Simulation summary

| Crystal | Space group | System | Functional | Remark | Result |
|---|---|---|---|---|---|
| CdAl₄AsP₃S | Pm | - | r2SCAN meta-GGA | - | strong-absorption onset (α = 10 μm⁻¹) 3.523 eV; reflectivity at 589 nm 24.34 %; real refractive index (589 nm) 2.948; k at 589 nm 0.000; real refractive index (193 nm) 1.733; k at 193 nm 2.629 |
| Ba2Ir2BGe2 | C2/m | - | PET-OMAD-S (machine-learned potential) | - | bulk modulus K 55 GPa |
| ramsdellite-type titania | - | magnesium at the titanium position (MgTi), substituted fraction x = 1/8 | AM05 | - | net spin magnetisation per cell 2 μ_B; largest on-site spin moment 0.459 μ_B |
| hexagonal Laves phase YRu₂ | - | - | MS1 | - | electronic density of states near the Fermi level (within about 0.4 eV) 1.019 states/eV per atom |
| Zr₂TiGeO₈ | C222 | neutral vacant zirconium site (VZr), 48-atom simulation cell | r2SCAN+D3(BJ) | - | calculated largest gap near EF 1.872 eV; calculated energy of the lowest unoccupied state relative to the highest occupied state 0.316 eV |
| Zr₃N₄ (zirconium(IV) nitride) | R3̄m | (112̄0) facet, 3.4 Å thick film | DFT (PBEsol) | - | surface energy 1.86 J m⁻² |
| Cu₂HgSiSe₂Te₂ | Aem2 | - | MACE-MPA-0+D3(BJ) (machine-learned potential) | - | formation energy from the elements -0.12 eV per atom |
| (010)-oriented CaLa₂Pt₂PdSn₃ surface | Amm2 | 13.1 Å thick film | r2SCAN meta-GGA | - | ⟨dNN⟩ 2.855 Å; film thickness t from the outermost nuclear positions 11.68 Å; min. internuclear distance 2.723 Å |
| AuCu₄MgZn₃ | Fmm2 | - | SevenNet-l3i5 (machine-learned potential) | - | atomic volume 14.1 Å³/atom |
| La₆NiSn₂ | P31m | neutral vacant tin site (VSn), 27-atom simulation cell | DFT-LDA | doubtful: the cells may differ in a second way, such as a distortion that only some of them made, so their differences needn't come from the stated change | electronic density of states near the Fermi level (within about 0.4 eV) 1.233 states/eV per atom |
| (101̄0)-oriented CuAuO₂ surface | P6₃/mmc | 12.9 Å thick film | HISS | - | largest on-site spin moment 1.066 μ_B |
| Ag₂CdZn₃Ga₂S₈ | P1 | chlorine at the sulfur position (ClS) (site 2 of 8), substituted fraction x = 1/16 | DFT-LDA | - | net spin magnetisation per cell 0.926 μ_B; largest on-site spin moment 0.445 μ_B |
| CrIr₅ | Amm2 | - | HSE06 hybrid DFT | - | calculated energy gap 0.00 eV |
| (010)-oriented InGaSb₂ surface | Pmn2₁ | 18.0 Å thick film | HSEsol | - | VBM depth below vacuum 4.76 eV |
| M'-type yttrium tantalate | - | calcium at the yttrium position (CaY), substituted fraction x = 1/4 | SevenNet-0 (machine-learned potential) | - | substitutional energy 3.22 eV |
| (100)-oriented Sr₂Cu₂Zn surface | Immm | 4.2 Å thick film | DFT-LDA | doubtful | electronic density of states near the Fermi level (within about 0.2 eV) 0.445 states/eV per atom |
| (110)-oriented Ge₂STe surface | P2₁/m | 13.1 Å thick film | r2SCAN meta-GGA | - | surface energy 0.18 J m⁻² |
| (110)-oriented K₂Pd₃Se₄ surface | Fmmm | 8.2 Å thick film | DFT (PBEsol) | - | calculated energy gap 0.00 eV |
| (100)-oriented BaFeCoP₂ surface | I4̄m2 | 7.4 Å thick film | DFT (PBEsol) | - | calculated energy gap 0.00 eV |
| V₅Sn | Cmmm | - | HSE06 hybrid DFT | doubtful: it includes the strain energy of another functional's geometry | formation energy from the elements -0.12 eV per atom |
| Ti₁₂Al₂SnPb | P3m1 | - | r2SCAN+rVV10 | - | electronic density of states near the Fermi level (within about 0.4 eV) 0.988 states/eV per atom |
| Sc₂CoGa | - | thin film exposing the (110) face, approximately 9 Å thick, with Ru on the outermost Ga sites | HSE06 hybrid DFT | - | calculated energy gap 0.00 eV |
| CdHgZn₂Se₄ | Pm | copper at the mercury position (CuHg), substituted fraction x = 1/4 | r2SCAN+D3(BJ)-ATM | doubtful: the moment doesn't fit the electron count, so bands are partly filled on this k-mesh | net spin magnetisation per cell 0.851 μ_B; largest on-site spin moment 0.251 μ_B |
| V₂Mn₃Ru₃ | R3m | neutral vacant ruthenium site (Va_Ru) (site 2 of 3), pure-element reservoirs, 32-atom supercell | r2SCAN meta-GGA | doubtful | defect formation energy 1.88 eV |